crystal  symmetry  method  aggregate shear-wave velocity V_S [km s⁻¹]  θ_D from elastic constants [K]
Ba3CaSeTe3  Amm2  PET-MAD-S 1.6 (machine-learned potential)  2.038  198.7
CdMg3Te6Zn2  Cm  SevenNet-l3i5+D3(BJ) (machine-learned potential)  1.642  173.8
Fr6H2Br3F  Cm  PET-MAD-S 1.6 (machine-learned potential)  0.949  92.33
ClFH4K6  C2/m  DFT-PBEsol  2.492  289.0
CoFe5Rh2  I4/mmm  PET-OMat-S (machine-learned potential)  2.901  415.1
S2Sc5Se2Si  C2/m  PET-MAD-S 1.6 (machine-learned potential)  3.770  462.1
Li4AlGa3Se8  I-4m2  PET-MAD-S 1.6 (machine-learned potential)  2.263  263.9
La4Y2Sb3P  Amm2  PET-OMAD-S (machine-learned potential)  2.091  226.0
Au3La4Ru  Pmm2  DFT-PBEsol  1.437  163.7
BaCaGa10Sc8  I4/mmm  PET-OMAD-S (machine-learned potential)  2.257  278.5
Cd2Mg2SeTe3  C2  hybrid DFT (HSE06)  1.774  185.5
N2NbTa  Imm2  DFT-PBEsol  4.700  702.2
Ag3Cu3Sc4  Amm2  DFT (r2SCAN)  2.328  299.7
NPSc2  P4/mmm  DFT-PBEsol  5.032  674.1
Zn4Al3InN4O4  P1  MACE-MPA-0 (machine-learned potential)  3.667  532.2
Ca2Ag4Sn3Ge  Amm2  PET-OMat-S (machine-learned potential)  1.575  182.4